DFT results

Task: estimate the PBEsol ΔSCF on r2SCAN+rVV10 geometries result for a surface Hf atom (bonded to 6 O, and to Br of the adsorbate; 1.8 Å below the adsorbate-free surface's top heavy atom) beside the adsorbed product of the step O-HfBr3* + H2O → O-HfBr2(OH)* + HBr (earlier: HfBr4 binds at O-H and loses Br as HBr) on hydroxylated (-111) face of monoclinic-phase HfO2 bearing 2.3 terminal and 2.3 bridging OH groups per square nanometer (0.76 nm⁻² coverage) (remark: its lab check passed, but had no case like this; its calibration, in a metal, may not carry over; the product may have lower forms; less sure for a transition metal in a compound).
Answer: binding energy Eb of the hafnium 4f7/2 level with respect to the vacuum level of the surface without adsorbates (calibrated to one measured line) 21.08 eV

Task: estimate the PBEsol result for the band of the Si-N stretch of NH2 bonded to Si (one mode per cell) at the reacting site after the step N-H* + Hf(NEtMe)4 → N-Hf(NEtMe)3* + HNEtMe on α-cristobalite SiO2(101) slab bearing 4.9 NH2 per square nanometer of surface (cell covering 1.6 square nanometres) (remark: not checked against measurements; one of several forms of this termination; the product may have lower forms; rough, from few k-points).
Answer: integrated IR absorption intensity per cell, summed over both in-plane polarisations 40 km/mol